Crystal	Space group	System	Theory	Remark	Result
HfN	Fm3̄m	Iᵢ, energetically most favorable site, I from gaseous I2 dislodges N and takes its place, 6 Hf and 12 N around I, host N moved off regular sites	r2SCAN+rVV10 on rescaled r2SCAN geometries	not checked against measurements; the lowest interstitial has a host atom off its site, which may take a high barrier to reach; the small cell strains the interstitial, raising its energy	energy of solution ΔE_sol (ZPE not included) 14.13 eV; heat of solution with the ZPE correction calculated in r2SCAN 14.17 eV
NH₂ on Ge(110) terminated by one H atom per surface Ge atom	-	non-dissociative adsorption, θ = 0.74 nm⁻²	r2SCAN+rVV10	at best metastable, as a reacted form is lower in r2SCAN+rVV10; a bond of the surface opens	surface deformation energy 1.92 eV; adsorbate distortion energy 0.02 eV; interaction energy of the deformed adsorbate and surface -2.93 eV; nonlocal vdW term of the adsorption energy -0.05 eV; zero-point energy change upon adsorption (ΔZPE) 0.18 eV; highest harmonic wavenumber of the adsorbate 3584 cm^-1
the gas-phase abstraction Ti(CH3)Cl3 + Cl → Ti(CH2)Cl3 + HCl	-	-	ωB97M-V//ωB97X-D3(BJ)	-	Eckart tunnelling factor κ at 100 °C for the highest TS 1.3; Eckart tunnelling factor κ at 200 °C for the highest TS 1.2; Eckart tunnelling factor κ at 300 °C for the highest TS 1.1; Eckart tunnelling factor κ at 400 °C for the highest TS 1.1
ordered Mg₀.₅Zn₀.₅Se	P4̄m2	Fe_Mg, ordered alloy	r2SCAN+rVV10	-	net atomic charge of Fe from Bader analysis, defect charge state +1 1.14 e; net atomic charge of Fe from Bader analysis, defect charge state 0 0.98 e; net atomic charge of Fe from Bader analysis, defect charge state -1 0.63 e
bare Ta(110)	-	reaction F* + H* → HF (ligand's removal by adsorbed hydrogen; following HF → F* + H*), 1.23 nm² cell	r2SCAN+rVV10	-	zero-point energy correction to the activation energy -0.08 eV; zero-point correction to ΔE_rxn, to the separated products 0.02 eV
Co_Ru substitutional defect at the coincidence-site interface of RuAl(110) and TiN(111) with Ti termination of TiN	-	interfacial solute density of one atom per 1.64 nm², 13:21 surface cells in coincidence at 11.3°, TiN side strained by 1.7% and -1.2%	DFT-PBEsol	the same calculation in r2SCAN missed its lab check; an idealized interface, with no sites tried inside the TiN; the conductor would break within itself first	Rice-Wang ΔW_sep per solute, solute retained on the cleaved RuAl surface (< 0 embrittling) 0.21 eV
gas-phase dissociation Zr(NMe2)(OH)⁺ → Zr(OH) + NMe2⁺ (rearranged)	-	-	ωB97M-V//ωB97X-D3(BJ)	not checked against measurements	dissociation energy at 0 K 3.77 eV
an extra Y atom in amorphous ZrB2	-	relaxed from the largest voids, mean over sites	DFT-r2SCAN	this method missed its lab check; a learned potential made the glass; the glass settled further at some sites; single hops understate the barrier to diffusion	activation energy of the lowest-barrier elementary jump 2.51 eV; solution energy at the saddle point of the lowest-barrier hop, relative to bulk Y 3.93 eV
(CH₃)₂NNH₂* → CH₃N(CH₂)NH₂* + H* on Mo(110) precovered with 1.7 C₆H₆/nm²	-	simulation cell of 1.75 nm² in the surface plane	optB88-vdW//rev-vdW-DF2	the same calculation in rev-vdW-DF2 missed its lab check on clean surfaces' barriers; any barrier to entering the layer is left out	transition-state energy relative to the gas-phase reactant -0.96 eV
the gas-phase dissociation Co(vtms)(CO)2(NO)⁺ → Co(vtms)(CO)(NO)⁺ (rearranged) + CO	-	vtms: vinyltrimethylsilane	ωB97M-V//ωB97X-D3(BJ)	not checked against measurements; far from the other functionals; spin-contaminated	dissociation energy at 0 K 0.72 eV
gas-phase oxidative addition of H₂O to Pt(CH₃)₂(CO)₂ to form PtH(CH₃)₂(OH)(CO)₂	-	-	ωB97M-V//ωB97X-D3(BJ)	this method missed its lab check on transition metals' reaction enthalpies; the path may end in a higher isomer of the product	H(products) − H(reactants) at 298 K 134.0 kJ mol⁻¹; ΔGr at 1 bar and 100 °C 187.7 kJ mol⁻¹; ΔGr at 1 bar and 200 °C 202.3 kJ mol⁻¹; ΔGr at 1 bar and 300 °C 216.8 kJ mol⁻¹; ΔGr at 1 bar and 400 °C 231.1 kJ mol⁻¹
Ta₅N₆	P6₃/mcm	Hf_Ta, most favorable crystallographically distinct site	RPBE on r2SCAN geometries	not checked against measurements	solution energy of Hf relative to bulk Hf and bulk Ta -1.74 eV
AbA/BcB/CaC/AcA/CaC-stacked 5-layer WSe₂	-	sites labeled bottom to top, uppercase for anions and lowercase for cations	rev-vdW-DF2	not checked against measurements; sensitive to the choice of valence shells	per-interface interlayer cohesive energy 22.80 meV Å⁻²
bare W(110) surface	-	C atom (in C6H14N; bonded to H, N and 2 C; one of 2 alike) of the adsorbed product of the step SiH3(NiPr2) → SiH3* + NiPr2*, surface concentration Γ = 0.88 nm⁻²	RPBE ΔSCF on r2SCAN+rVV10 geometries	its lab check passed, but had no case like this; the product may have lower forms	C 1s binding energy (referenced to the Fermi level, calibrated to one measured line) 285.51 eV
a-SiO₂ with F at an areal density of 4.1 × 10¹⁴ cm⁻²	-	etch step (*O)2SiF2 + HF(g) + NH3(g) → (*O)SiF3 + *OH + NH3(g) (HF breaking the Si-O back bond, with NH3 as the proton's relay; once the site has reacted with 1 HF), 1.45 nm² slab cell, reaction at the Si with starting bonds of 1.56 and 1.57 Å to F and 1.60 and 1.60 Å to O, of which the 1.60 Å one is cleaved	transition-state theory on r2SCAN+rVV10	this method missed its lab check on barriers; one patch of a glass that a learned potential made; one site of one small amorphous model; the products lie above the transition state; the surface is metastable, as it has a lower form	base-10 log of the barrier-crossing rate constant (s⁻¹) at 25 °C, intermediate as initial state 9.8; base-10 log of the barrier-crossing rate constant (s⁻¹) at 250 °C, intermediate as initial state 11.5
Ge–Ge scission by F⁻ in aqueous media (germanium modeled as the GeH₂(GeH₃)–GeH₃ cluster)	-	no further explicit waters, etchant at 1 mol/L, direct path with no adduct	ωB97M-V/C-PCM//B3LYP-D4	this method missed its lab check; no saddle was found, so a constrained structure stands in for it; with so few waters the separated reactants lie too high, so the etchant seems too reactive	Gibbs energy of the transition state relative to the separated reactants (Ge-F forms and Ge-Ge breaks, 25 °C) 61.6 kJ/mol
CH₃CN* → CH₂CN* + H* on the Ni/Si-terminated NiSi(010) surface (lattice parameters b < a < c)	-	-	RPBE//rev-vdW-DF2	-	transition-state energy relative to the adsorbed reactant 1.40 eV; transition-state energy relative to the gas-phase reactant 0.40 eV
the gas-phase protolysis Hf(CH3O)3F + CH3OH → Hf(CH3O)4 + HF	-	-	PW6B95-D3(BJ)//ωB97X-D3(BJ)	the same calculation in ωB97M-V missed its lab check on activation energies; the saddle lies below the separated products	298 K activation enthalpy for the singlet channel measured from the separated-reactant asymptote 7.3 kJ mol⁻¹
SiCl₂(ads) → SiCl(ads) + Cl(ads) on Mo₃Si(110) (Si termination, C precoverage 8.9 nm⁻²)	-	simulation cell of 1.35 nm² in the surface plane	harmonic transition-state theory on optB88-vdW//rev-vdW-DF2	the same calculation in rev-vdW-DF2 missed its lab check on clean surfaces' barriers; the saddle has no imaginary mode on a rigid slab; the surface itself rearranges; may include a further rebuilding of the surface; any barrier to entering the layer is left out	decadic logarithm of the reactive sticking coefficient at 300 °C in the absence of blocking by the layer 0.0
SiHCl₃* → SiHCl₂* + Cl* over Si-terminated tetragonal WSi₂(112) in the presence of 4.0 N(CH₃)₂ per nm²	-	simulation cell of 1.24 nm² in the surface plane	harmonic transition-state theory on optB88-vdW//rev-vdW-DF2	the same calculation in rev-vdW-DF2 missed its lab check on clean surfaces' barriers; the barrier may be too low, as DFT didn't follow the whole path	log10 of the rate constant of the forward reaction in s⁻¹ at 200 °C 3.1; log10 of the rate constant of the forward reaction in s⁻¹ at 300 °C 4.9; log10 of the rate constant of the forward reaction in s⁻¹ at 400 °C 6.1; log10 kb (s⁻¹ per site, unit coverages) at 300 °C -0.2; decadic logarithm of the reactive sticking coefficient at 300 °C in the absence of blocking by the layer -6.9
amorphous In-Ga-Zn-O (In:Ga:Zn = 2:3:1)	-	Ga atom (neighbours O at 1.85, 1.87, 2.15 and 2.16 Å; H at 1.58 Å; nearest metal In at 3.29 Å; 1.58 Å from the defect) at an O vacancy holding two H (charge +2; as one H on metal and a hydroxyl; the missing O was bonded to 2 In and 2 Ga; nearest metals Ga at 1.9 Å, Ga at 2.4 Å, In at 2.5 Å, In at 3.0 Å and In at 3.4 Å)	r2SCAN ΔSCF	not checked against measurements; a learned potential made the glass; without the cell's charged background, about 0.2 eV higher per unit of positive charge	core-electron binding energy shift ΔCEBE of Ga 2p from the Ga mean in the defect-free film 0.15 eV
fluorinated monoclinic HfO2(-111), with 18.3 F per nm²	-	reaction Hf(NMe3)* + NMe3(g) → Hf(NMe3)2* at a top Hf atom (originally bonded to 6 F; already out on the surface, 6.3 Å from its lattice site), in a rebuilt form of the surface, 1.31 nm² cell	RPBE//r2SCAN+rVV10	not checked against measurements; includes a rearrangement of the surface; the surface has many rebuilt forms, and lower ones may exist; the surface is metastable, as it has a lower form	reaction energy for uptake of the ligand 0.03 eV
bare Pd(111)	-	O atom (in O2; bonded to O, and to 2 Pd of the surface) of reacted O3 (split into O2 (on Pd) and O (on Pd)), coverage 0.95 per nm²	RPBE ΔSCF on r2SCAN+rVV10 geometries	not checked against measurements; other products may be lower	core-level O 1s binding-energy shift (relative to O bonded to 2 O in gaseous O3, after adding the adsorbate-free surface's work function) -10.77 eV
added In atom in a-TiO₂	-	charge +3, Fermi level at the gap centre, ⟨lowest-energy site⟩ averaged over the simulation cells	HSE06 on r2SCAN geometries	not checked against measurements; a learned potential made the glass	formation energy with μ_In set to the energy of an isolated In atom -5.72 eV
aqueous SiF₃-N(CH₃)₂ + OH⁻ reaction (Si–N cleavage, SiCN cluster model)	-	3 additional explicit H₂O, etchant at 1 mol L⁻¹, associative reaction path	DLPNO-CCSD(T)/CBS//B3LYP-D4 plus ωB97M-V/SMD solvation	this method missed its lab check; no saddle was found, so a constrained structure stands in for it	TS4 Gibbs energy ΔG referenced to the separate reactants at 25 °C (Si–N bond rupture) -60.8 kJ mol⁻¹
amorphous Al2O3 on amorphous InGaZnO4	-	O atom (bonded to 1 Zn at 1.95 Å, 1 Ga at 1.97 Å and 1 In at 2.21 Å; 2.9 Å from the defect's centre; 5.4 Å into the amorphous InGaZnO4 from the interface) at interstitial O (charge -2; 6.4 Å into the amorphous InGaZnO4 from the interface) in a stack	HSE06 ΔSCF	atoms' shifts narrowly missed their lab check; one small model of the interface; includes a wider rearrangement of the stack	O 1s binding energy shift with respect to the same atom without the defect -0.87 eV
4H-SiC	-	pair made of a Mg-on-Si substitution and a vanadium-on-Si substitution, 4H polytype, charge +1, spin 1, on the hexagonal site of Si and the quasi-cubic site of Si, about Cs symmetry, nucleus: C with 3 Si at 1.85 to 1.86 Å and 1 Mg at 2.16 Å, 3.41 Å from the atom with the most spin	r2SCAN on HSE06 geometries	-	net unpaired spin inside the atomic Voronoi polyhedron 0.322 electrons
TaC	Fm3̄m	Be diffusing by the vacancy mechanism, C-site substitutional–vacancy pair, vacancy also on the C site	PBEsol on r2SCAN geometries	not checked against measurements; activation energies built on it missed their lab check	Em (3D) 2.71 eV; peak energy of the highest impurity–vacancy exchange step, measured from the most strongly bound impurity–vacancy pair 2.65 eV
bare monoclinic HfO2(-111)	-	surface O atom (bonded to 2 Hf, and to Ge of the adsorbate; 0.1 Å above the adsorbate-free surface's top heavy atom) beside reacted GeCl4 (split into Cl3Ge (on Hf and O) and Cl (on Hf)), coverage 0.76 per nm²	HSE06 ΔSCF on r2SCAN+rVV10 geometries	its lab check passed, but had no case like this; other products may be lower	binding energy Eb of the oxygen 1s level with respect to the vacuum level of the surface without adsorbates (calibrated to one measured line) 536.81 eV; O 1s binding energy shift relative to the substrate peak 1.32 eV
CN on Al/Ru-terminated RuAl(110)	-	-	r2SCAN+rVV10//rev-vdW-DF2	the same calculation in rev-vdW-DF2 missed its lab check; the slab's lower magnetic state isn't used	formation energy w.r.t. CH₄(g) + NH₃(g) + H₂(g) 1.86 eV
uncoated beta-Ga₂O₃(010)	-	ordered monolayer of the carboxylic acid C19H38O2 (R-COOH → RCOO* + H*, R = octadecyl, H* on a surface anion), 2.91 molecules/nm², 2 per cell	BEEF-vdW on rev-vdW-DF2 geometries	not checked against measurements; the uncoated surface has a lower, rebuilt form	ΔE_rxn per molecule (vs uncoated surface + gas, negative if favourable) -3.42 eV
an N vacancy near the interface of Si3N4 on the polar faces of GaN	-	1.4 Å into the GaN from interface 1, the Ga face, (0001), of GaN against Si3N4	TASK	one site in one model; a metastable level in HSE06; the same calculation in HSE06 missed its lab check	defect transition level (+3/+2) above EV of GaN 0.04 eV